Simulation summary

compound  symmetry  method  magnetization M [μB/atom]
intermetallic Fe$_5$Mn  #164  PBE  0.89